First-principles data

compound & space group & system & method & maximum power factor per unit relaxation time (PF/τ) at 300 K [×10¹⁰ W/(m K² s)] & maximum power factor per unit relaxation time (PF/τ) at 600 K [×10¹⁰ W/(m K² s)] & maximum power factor per unit relaxation time (PF/τ) at 900 K [×10¹⁰ W/(m K² s)] \\
\hline
Cu$_{2}$ScGaO$_{4}$ (copper scandium gallium oxide) & P$\bar{3}$m1 & holes & HSE06 + spin-orbit coupling & 43 & 75 & 94 \\